Simulation summary

Zr$_{2}$SnPtS$_{8}$ in C2/m / optB88-vdW / volume 22.1 Å³/atom
CoPtSi2 in Pmn21, (100) surface, 8.6 Å film / MACE-MPA-0 (machine-learned potential) / surface energy 1.87 J/m2
WSSe in R3m, nanosheet, number of layers: 3 / PBE+D3(BJ) (remark: doubtful) / ionization energy 3.54 eV
Mg$_{2}$AgZn in Fm$\bar{3}$m, cadmium substitutional on silver, sublattice concentration 1/8 / DFT (r2SCAN) / density of states within about 0.4 eV of the Fermi level 0.273 states/eV per atom
In$_{5}$GaN$_{6}$ in P31m / DFT (PBEsol) / volume 14.7 Å³/atom
Cu$_{2}$NiSn in Pmmn / DFT (PBEsol) / lattice constant a 4.273 Å / lattice constant b 5.232 Å / lattice constant c 4.746 Å / density 9.531 g/cm³ / mean distance to the nearest neighbour 2.579 Å / shortest distance between two atoms 2.548 Å
(001) nickel monosilicide surface in Pmmn, t$_{film}$ = 9.4 Å / MACE-MPA-0 (machine-learned potential) (remark: doubtful) / surface energy 1.89 J/m2
(11$\bar{2}$0) Au$_{2}$AgSn surface in P$\bar{6}$m2, t$_{film}$ = 8.3 Å / DFT (LDA) / mean distance to the nearest neighbour 2.738 Å / distance between the film's outermost nuclei 7.221 Å / shortest distance between two atoms 2.707 Å